Computed values

At the r2SCAN level, a single Cu atom inserted into an amorphous SiCN:H network with 39 at.% H (defect charge +2, energetically preferred site of each cell, arithmetic mean over cells) (remark: the glass is a bond-switching model; an electronic state is unsure) shows a QTAIM charge of Cu of 0.76 e and a total magnetic moment of 1 Bohr magnetons.
According to B3LYP-D4/C-PCM, the second intermediate for Si-N bond breaking in wet etching of silicon nitride by aqueous HF2⁻ (cluster model Si(NH2)F2-NHSiH3) (3 further explicit waters, etchant at 1 mol/L, associative path; at this point: adduct) has a Si–N_LG distance (LG: leaving group) of 1.969 Å.
At the ωB97M-V/SMD//B3LYP-D4 level, the aqueous HF + HCl etch step that breaks the Si-O bond of the SiO2 model cluster Si(OSiH3)2(OH)-OSiH3 (3 extra explicit H2O, [preassociated etchant] = 1 M, associative mechanism) (remark: this method missed its lab check) shows an electronic energy of the reactant complex relative to the isolated reactants of -48.3 kJ mol⁻¹, an Eel(TS1) − Eel(separated reactants) for Si–F bond formation with 3 H transfers of -8.6 kJ mol⁻¹, an electronic energy of the first intermediate (adduct) relative to the separated reactants of -53.4 kJ mol⁻¹, a ΔE(TS2, H transfer) relative to separated reactants of -25.0 kJ mol⁻¹, an electronic energy of the second intermediate (adduct) relative to the isolated reactants of -26.6 kJ mol⁻¹ and a relative electronic energy of intermediate 3 (adduct, separated reactants as zero) of -41.9 kJ mol⁻¹.
At the RPBE//rev-vdW-DF2 level, the surface reaction CH2C(O)CHC(ads) + O(ads) → CHC(O)CHC(ads) + OH(ads) on Mo(110) shows an ETS − EIS, with the reactants adsorbed separately as the initial state of 1.69 eV.
According to HSE06, LaRu2As2 [I4/mmm] (DFT-r2SCAN optimised crystal structure) has a resistivity–mean free path product for transport along a, constant-λ approximation of 22.0 ×10⁻¹⁶ Ω m², a product of bulk resistivity and electron mean free path for current along c, with constant mean free path of 9.72 ×10⁻¹⁶ Ω m² and a ρλ product (constant mean free path, from the direction-averaged conductivity) of 15.5 ×10⁻¹⁶ Ω m².
At the ωB97M-V//ωB97X-D3(BJ) level, the pre-reaction complex of the gas-phase reaction Al(CH3)3 + SiF(OSiH3)3 → Al(CH3)2F + Si(CH3)(OSiH3)3 (singlet; second reactant: a molecular model of a fluoride; surface modeled: silica) (remark: not checked against measurements) shows a H(298 K) − ΣH(free reactants, 298 K) of -53.6 kJ mol⁻¹.
According to RPBE//r2SCAN+rVV10, the reaction Hf* + F* + HBr(g) → HfBr* + HF(g) at a top Hf atom (originally bonded to 6 F) on amorphous HfF4 model (lateral cell area of 1.39 nm²) (remark: not checked against measurements; one site of one small amorphous model) has a reaction energy of ligand uptake of 0.38 eV.
At the r2SCAN (VASP) level, Ga on Ge's site at the extrinsic stacking fault on (111) in Ge [Fd-3m] (charge 0, with its carrier, as in a heavily doped crystal) shows a QTAIM charge of Ga in the site adjacent to the fault plane of 0.3 e, a closest gallium–germanium contact at the position nearest the plane of the fault of 2.422 Å, an off-site shift Δr(Ga) at the site closest to the fault of 0.00 Å, a Bader charge of Ga far from the fault of 0.3 e, a distance from Ga to its nearest Ge neighbor in the bulk-like region far from the fault of 2.430 Å and a distance of the Ga atom from its ideal site in the bulk-like region far from the fault of 0.00 Å.
According to CCSD(T)//ωB97X-D3(BJ), the gas-phase ligand exchange SiCl(CH3)3 + Si2H6 → SiHCl(CH3)2 + CH3SiH2SiH3 (remark: not checked against measurements) has a heat of reaction ΔH at 298 K of 13.4 kJ mol⁻¹.
At the LAK ΔSCF on r2SCAN geometries level, an O atom (neighbours Zn at 1.90 Å (which has 4 O), Ga at 1.95 Å (5 O), Zn at 1.98 Å (4 O), In at 2.32 Å (6 O)) in low-density amorphous InGaZnO4 (5.53 g/cm³) (defect-free quenched configuration #1) (remark: not checked against measurements; a learned potential made the glass) shows an O 1s XPS binding energy shift vs. the mean over O atoms in the defect-free film of 0.37 eV.
According to transition-state theory on HSE06-D3(BJ)//r2SCAN+rVV10, the reaction O-H* + Zr(NMe2)4 → O-Zr(NMe2)3* + HNMe2 (Zr(NMe2)4 = tetrakis(dimethylamido)zirconium) on methylated a-SiO2 slab modeling SiOCH, bearing 2.8 Si-CH3 groups and 1.4 OH groups per nm² (surface cell area 1.45 nm², p = 10 Pa) (remark: r2SCAN+rVV10 missed its lab check on sticking probabilities; an upper limit; no saddle was found; one patch of a glass that a learned potential made; the slab may have a lower form) has a log10 of the reaction probability at 250 °C of 0.0.
At the PBE0-D3(BJ)//ωB97X-D3(BJ) level, the gas-phase dissociative electron attachment e⁻ + InMe2(NEt2) → InMe2⁻ + NEt2 (remark: not checked against measurements) shows a thermochemical reaction threshold ΔE(0 K) of 1.34 eV.
At the rev-vdW-DF2 on r2SCAN+rVV10 geometries level, single Y atom on freestanding 1T-PtSe2 monolayer with one Se vacancy in the top Se layer (remark: the same calculation in r2SCAN+rVV10 missed its lab check) shows an ETS (through-sheet penetration, free atom = 0) of -4.66 eV and a relative energy of the pass-through transition state (zero: adatom on pristine sheet) of -0.38 eV.
According to transition-state theory on ωB97M-V//r2SCAN+rVV10, an inhibitor layer of trimethylamine (bound by NMe3 → NMe3*) on amorphous HfO2 with 6.7 OH/nm² (lateral cell area 1.19 nm², 0.8 molecules per square nanometre) (remark: r2SCAN+rVV10 missed its lab check on layers' densities and losses; one patch of a glass that a learned potential made; this layer may not form) has a log10(k_des/s⁻¹) for molecular desorption at 150 °C of 3.3, a log10(k_des/s⁻¹) for molecular desorption at 250 °C of 6.0, a log10(k_des/s⁻¹) for molecular desorption at 350 °C of 7.8 and a log10(k_des/s⁻¹) for molecular desorption at 450 °C of 9.0.
At the B2GP-PLYP-D3(BJ)//ωB97X-D3(BJ) level, gaseous SbMe2(iPr) (name: isopropyldimethylantimony) (remark: not checked against measurements) shows a vertical ionisation energy (VIE) of 8.12 eV and an adiabatic ionisation energy of 7.63 eV.
According to RPBE, a Ga dangling bond (backed by three As) near the interface of HfO2 on GaAs(110) (1.0 Å into the GaAs from interface 2, the lower (110) face of GaAs against HfO2, total charge 0, reaction: Ga• + H2 → Ga-H + H) (remark: one path at one site in one model; the released atom ends up bonded, not free; not checked against measurements) has an activation energy of the forward reaction of 0.52 eV, a back-reaction barrier, Eb,rev of 0.29 eV and a reaction energy ΔEr (EFS − EIS) of 0.23 eV.
According to ωB97M-V//ωB97X-D3(BJ), the GeCl + F channel of gas-phase GeFCl dissociation (remark: not checked against measurements) has a BDE at 0 K of 5.43 eV.
At the RPBE//rev-vdW-DF2 level, splitting of Ti(NH)Cl2* into TiCl2* + NH* on the mixed nitrogen/titanium-terminated TiN(100) surface (remark: the barrier may be too low, as DFT didn't follow the whole path) shows a forward activation barrier from the adsorbed reactant of 2.64 eV.
According to HSE06 on r2SCAN geometries, a Ga atom (bonded to 5 O; 3.69 Å from the defect) at an O vacancy (charge +2; the missing O was bonded to 2 In and 2 Zn; nearest metals In at 2.0 Å, Zn at 2.4 Å, In at 2.7 Å, Zn at 2.8 Å and In at 3.4 Å) in amorphous oxide with a metal composition of In:Ga:Zn = 4:1:1 (remark: such values missed their lab check; a learned potential made the glass; includes a lasting rearrangement of the glass) has a NQCC C_Q for Ga-71 of 19.7 MHz.
According to BEEF-vdW on rescaled rev-vdW-DF2 geometries, one Ru dopant at a first-layer Ir lattice site of the Ir(111) slab (remark: the same calculation in rev-vdW-DF2 missed its lab check on pure metals) has an energy to replace one iridium atom with ruthenium using the elemental solids as reservoirs of 0.09 eV and an energy of the impurity at this site relative to the same kind of site 4.4 Å deep (negative means more stable here) of 0.26 eV.
At the rev-vdW-DF2 level, the dissociation of SiClCH3* into SiCH3* and Cl* on the Si-terminated TiSi(210) surface (lattice parameters b < c < a) (remark: not checked against measurements) shows a ΔrE for separately adsorbed species of 0.16 eV.
According to ωB97M-V//ωB97X-D3(BJ), the gas-phase dissociative ionization e⁻ + Si2H5(NiPr2) → SiH3SiHN(CH(CH3)2)2⁺ + H + 2 e⁻ (parent molecule: (diisopropylamino)disilane) (remark: not checked against measurements) has a thermochemical reaction threshold ΔE(0 K) of 9.37 eV.
According to r2SCAN+rVV10, the etch step (*Si)SiF3 + HF(g) → *SiH + SiF4(g) (HF breaking the last Si-Si back bond; once the site has reacted with 2 F2) on F-terminated Si(100)-(2×1), one F per dimer atom (lateral cell area of 1.18 nm²) (remark: not checked against measurements) has an adsorption energy before reaction (negative if bound) of -0.31 eV, a reaction energy from the separated reactants to the separated products of -1.50 eV, an energy change from the separated reactants to the products as adsorbed, desorption not included of -1.90 eV and an energy of the desorbed gaseous product relative to its adsorbed state of 0.41 eV.
At the r2SCAN level, Si-site vanadium in beta-Si3N4 (charge state +1) shows a ⟨q_Bader⟩ over 4 N atoms at 1.8 Å from the defect centre of -1.88 e, a ⟨q_Bader⟩ over 3 Si atoms at 3.0 Å from the defect centre of 3.08 e, a Bader charge of one N atom 3.0 Å from the defect center of -2.31 e, a ⟨q_Bader⟩ over 5 Si atoms at 3.1 Å from the defect centre of 3.08 e, a Bader charge of one N atom 3.2 Å from the defect center of -2.31 e and a Bader charge of one N atom 3.4 Å from the defect center of -2.31 e.